First-principles data

## Ta<sub>7</sub>WN<sub>8</sub> [P-3m1]
r2SCAN results
density of states N(E) averaged over approximately E<sub>F</sub> ± 0.4 eV: 0.293 states/eV per atom
maximum phonon frequency at Γ (simulation cell): 613.9 1/cm
mixing enthalpy with respect to P63mc WN and P63mc TaN: -7.339 meV per atom

## Cd<sub>3</sub>Cu<sub>3</sub>S<sub>2</sub>Se<sub>4</sub> [P-3m1]
vdW-DF-cx results
remark: doubtful
density of states N(E) averaged over approximately E<sub>F</sub> ± 0.4 eV: 0.362 states/eV per atom

## SrTaP<sub>2</sub>O<sub>8</sub> [C2/m]
WC results
density of states N(E) averaged over approximately E<sub>F</sub> ± 0.4 eV: 0.408 states/eV per atom

## Nd<sub>2</sub>Ir<sub>3</sub>Pt [R-3m]
LDA+U results
density of states N(E) averaged over approximately E<sub>F</sub> ± 0.4 eV: 0.667 states/eV per atom
spin polarization near the Fermi level: 6.51 %
largest single-site spin moment (m<sub>max</sub>): 3.042 Bohr magnetons

## AlB2-type ScZn<sub>2</sub>
HSEsol results
density of states N(E) averaged over approximately E<sub>F</sub> ± 0.4 eV: 0.483 states/eV per atom
maximum phonon frequency at Γ (simulation cell): 253.3 1/cm

## L10 IrMn [P4/mmm], shear strain of +1.8% between the [110] and [001] directions
mBEEF results
density of states N(E) averaged over approximately E<sub>F</sub> ± 0.4 eV: 1.066 states/eV per atom
largest single-site spin moment (m<sub>max</sub>): 3.190 Bohr magnetons
energy difference ΔE with respect to the unstrained lattice: 2.153 meV per atom
shearing stress (τ): 2.801 GPa

## K<sub>4</sub>GaB<sub>3</sub>C<sub>4</sub> [Imm2]
PBEsol results
density of states N(E) averaged over approximately E<sub>F</sub> ± 0.4 eV: 0.157 states/eV per atom
maximum phonon frequency at Γ (simulation cell): 1144 1/cm
mixing enthalpy with respect to P63/mmc KBC and P63/mmc KGaC: 125.3 meV per atom

## FeMn<sub>2</sub>Pt<sub>2</sub>Ni<sub>4</sub> [Immm]
BLYP results
remark: not the ground state
density of states N(E) averaged over approximately E<sub>F</sub> ± 0.4 eV: 1.334 states/eV per atom
spin polarization near the Fermi level: 12.37 %
largest single-site spin moment (m<sub>max</sub>): 2.859 Bohr magnetons

## Nb4Se7S [R3m]
rVV10 results
density of states N(E) averaged over approximately E<sub>F</sub> ± 0.4 eV: 0.730 states/eV per atom
G<sub>Hill</sub>: 19.23 GPa
isotropic Young's modulus in the Voigt–Reuss–Hill (VRH) scheme: 50.60 GPa
elastic tensor component C<sub>11</sub>: 120.4 GPa
elastic tensor component C<sub>12</sub>: 58.99 GPa
elastic tensor component C<sub>13</sub>: 14.51 GPa

## Ta8MnMo [P-1]
r2SCAN results
density of states N(E) averaged over approximately E<sub>F</sub> ± 0.4 eV: 0.860 states/eV per atom
maximum phonon frequency at Γ (simulation cell): 247.6 1/cm
mixing enthalpy with respect to I4/m Ta<sub>4</sub>Mo and I4/m Ta<sub>4</sub>Mn: 7.897 meV per atom

## Ni<sub>2</sub>Ga<sub>2</sub>Ge [C2/m]
SOGGA results
density of states N(E) averaged over approximately E<sub>F</sub> ± 0.4 eV: 0.301 states/eV per atom

## Rh<sub>2</sub>CdIn<sub>3</sub> [Fmmm]
PBEsol results
density of states N(E) averaged over approximately E<sub>F</sub> ± 0.4 eV: 0.434 states/eV per atom
G<sub>Hill</sub>: 48.67 GPa
isotropic Young's modulus in the Voigt–Reuss–Hill (VRH) scheme: 127.1 GPa
maximum phonon frequency at Γ (simulation cell): 237.9 1/cm
mixing enthalpy with respect to I4/mcm RhIn<sub>2</sub> and I4/mcm RhCd<sub>2</sub>: -23.31 meV per atom
ν<sub>VRH</sub>: 0.306

## Y<sub>2</sub>ZrP<sub>3</sub> [Fmmm]
MS-B86bl results
density of states N(E) averaged over approximately E<sub>F</sub> ± 0.4 eV: 0.266 states/eV per atom

## CrNiSe<sub>2</sub> [P-31m]
LDA results
remark: not the ground state
density of states N(E) averaged over approximately E<sub>F</sub> ± 0.4 eV: 0.871 states/eV per atom
spin polarization near the Fermi level: -7.19 %
largest single-site spin moment (m<sub>max</sub>): 2.305 Bohr magnetons

## C14 Be2V [P63/mmc]
HSE06 results
density of states N(E) averaged over approximately E<sub>F</sub> ± 0.4 eV: 0.447 states/eV per atom

## Ta<sub>3</sub>HfV<sub>2</sub>C<sub>6</sub> [P4mm]
r2SCAN results
density of states N(E) averaged over approximately E<sub>F</sub> ± 0.4 eV: 0.444 states/eV per atom